Simulation summary

derived from AMSET without the carriers' screening of phonons (r2SCAN's bands fitted to HSE06's, with spin-orbit coupling), and from the phonons' Boltzmann equation (r2SCAN) run on chalcopyrite copper gallium ditelluride finished: dimensionless figure of merit at 600 K, optimized over hole concentration, with the phonon thermal conductivity scaled from 300 K = 0.268
derived from AMSET without the carriers' screening of phonons (r2SCAN's bands fitted to HSE06's, with spin-orbit coupling), and from the phonons' Boltzmann equation (r2SCAN) run on In2ZnGeN4 in Pc, temperature: 600, bands: hse06, carriers: holes, doping: 19 finished: dimensionless figure of merit at 600 K, optimized over hole concentration, with the phonon thermal conductivity scaled from 300 K = 0.0408
derived from AMSET without the carriers' screening of phonons (r2SCAN's bands fitted to HSE06's, with spin-orbit coupling), and from the phonons' Boltzmann equation (r2SCAN+rVV10) run on La2N2S in C2/c finished: dimensionless figure of merit at 600 K, optimized over hole concentration, with the phonon thermal conductivity scaled from 300 K = 0.287
derived from AMSET without the carriers' screening of phonons (r2SCAN's bands fitted to HSE06's, with spin-orbit coupling), and from the phonons' Boltzmann equation (r2SCAN) run on hexagonal antiperovskite BiBa3N finished: dimensionless figure of merit at 600 K, optimized over hole concentration, with the phonon thermal conductivity scaled from 300 K = 0.334
derived from AMSET without the carriers' screening of phonons (r2SCAN's bands fitted to HSE06's, with spin-orbit coupling), and from the phonons' Boltzmann equation (r2SCAN+rVV10) run on As2TeSe2 in C2/m finished: dimensionless figure of merit at 600 K, optimized over hole concentration, with the phonon thermal conductivity scaled from 300 K = 0.51
derived from AMSET without the carriers' screening of phonons (r2SCAN's bands fitted to HSE06's, with spin-orbit coupling), and from the phonons' Boltzmann equation (r2SCAN+rVV10) run on magnesium indium telluride in I-4 finished: dimensionless figure of merit at 600 K, optimized over hole concentration, with the phonon thermal conductivity scaled from 300 K = 0.419
derived from AMSET without the carriers' screening of phonons (r2SCAN's bands fitted to HSE06's, with spin-orbit coupling), and from the phonons' Boltzmann equation (r2SCAN) run on SnCaBa in Pnma finished: dimensionless figure of merit at 600 K, optimized over hole concentration, with the phonon thermal conductivity scaled from 300 K = 0.413
derived from AMSET without the carriers' screening of phonons (r2SCAN's bands fitted to HSE06's, with spin-orbit coupling), and from the phonons' Boltzmann equation (r2SCAN+rVV10) run on Ag3Rb3P2 in R-3m finished: dimensionless figure of merit at 600 K, optimized over hole concentration, with the phonon thermal conductivity scaled from 300 K = 0.76